First-principles data

At the r2SCAN+rVV10 level, NbV5C3 (C2/m) shows a volume of 11.6 Å³/atom.
At the RPBE level, Co3Fe2Mn(0 0 1) (P4/mmm) shows an adsorption energy of H by RPBE of -0.26 eV, an adsorption energy of Cl by RPBE of -1.42 eV and an adsorption energy of H less that of Cl by RPBE of 1.17 eV.